First-principles data

Calculations on the (0001) surface of LaSi3O2 (P-3m1) with r2SCAN yield a surface formation energy of 0.8 J/m².
Calculations on Zn₂CoMn (#139) with r2SCAN yield a formation energy per atom of -0.1 eV atom⁻¹.
With r2SCAN, we obtain for SnTi₂SrO₆ (#107) a V/N of 13 A^3/atom.
Calculations on Cs₄B₆Bi₅Sb₆ (#146) with HSE06 yield a calculated electronic band gap of 0.7 eV.
With HSE06, we obtain for ScHSe (#187) a calculated electronic band gap of 1.5 eV.
With r2SCAN, we obtain for the (101̄1) surface plane of InN (#160) a surface formation energy of 1.8 J/m².
With r2SCAN, we obtain for ordered Hf₀.₅Zr₀.₅Os (#123) a formation energy per atom of -0.7 eV atom⁻¹.
Calculations on Zn₂SrF₆ (#162) with DD-r2SCANH with spin-orbit coupling yield a bandgap difference (lowest direct − fundamental, DD-r2SCANH) of 0.23 eV.
Calculations on WVCsO₆ (#9) with HSEsol yield a calculated minimum direct band gap of 4.27 eV and a volumetric mass density of 6.00 g/cm³.
With r2SCAN, we obtain for CoFe3IrS13 (P21) a rigidity modulus of 47 GPa and a Young's modulus of 111 GPa.
Calculations on Hf₄AsN₄Br₂ (#160) with r2SCAN+D4 yield a rigidity modulus of 29 GPa and a Young's modulus of 75 GPa.
With r2SCAN, we obtain for the (001) surface of AgGeSbO5 (Pna21) (remark: may be polar) a surface formation energy of 1.3 J/m².